Calculated properties

crystal	space group	case	theory	lattice parameter along the a axis [angstrom]	length of lattice vector c [angstrom]	average distance from the dopant site to its 4 nearest neighbors [angstrom]	relative change in volume per atom [%]
trigonal Hg₅ZnTe₆	P3m1, trigonal	In_{Hg} defect (site 3 of 5), 1/15 substitution	DFT (r2SCAN)	4.638	22.32	2.834	0.937